{"formula": "luzonite Ga3AlAs4", "sg": "P-43m", "case": "P on Ga's site, an ordered alloy", "xc": "DFT-HSE06", "zero phonon line (electron capture at charge +2) [eV]": 0.92, "relaxation energy (electron capture at charge +2) [eV]": 0.17, "mean phonon energy (electron capture at charge +2) [meV]": 28, "lower bound on the Huang Rhys factor (electron capture at charge +2)": 6.3, "classical barrier to nonradiative capture (electron capture at charge +2) [eV]": 0.81, "emission peak if radiative (electron capture at charge +2) [eV]": 0.75}
{"formula": "ferroelectric orthorhombic HfO2", "case": "O_i-Ti_Hf, charge -1, spin 1/2, about C1 symmetry, nucleus: Hf with 8 O at 2.05 to 2.39 Å, 4.37 Å from the atom with the most spin", "xc": "PBEsol on HSE06 geometries", "remark": "this charge is never the stable one; the electron may be partly the host's own", "net spin on the atom (in its Voronoi cell) [electrons]": 0.014}